Calculated properties

Sb<sub>2</sub>Se<sub>2</sub>Te (space group No. 160) (-2.4% [1-100] uniaxial strain) was studied in HSE06+D3(BJ), where its calculated band gap equals 0.41 eV.
Within r²SCAN, Ti<sub>4</sub>NiCu<sub>3</sub> (space group No. 99) is found to have a calculated band gap of 0.00 eV.
Within HISS, Ti<sub>4</sub>C (space group No. 221) is found to have a calculated band gap of 0.00 eV.
RuNO2F6 (space group Cmmm) (at 4.5 GPa) was studied in r²SCANh, where its calculated band gap equals 3.04 eV.
Within evGW0@PBEsol, AgAlSe<sub>2</sub> (silver aluminium selenide) (space group No. 84) is found to have a calculated band gap of 3.93 eV. In the lab, AgAlSe2 (chalcopyrite, I-42d) shows a band gap of 2.55 eV.
Within LDA+U, Li8SF6 (space group R-3) is found to have a calculated band gap of 4.70 eV.
Hf<sub>4</sub>AuZn (space group No. 65) was studied in GAM, where its calculated band gap equals 0.00 eV.
Within HSE06, Mo<sub>4</sub>IrRh<sub>3</sub> (space group No. 139) is found to have a calculated band gap of 0.00 eV.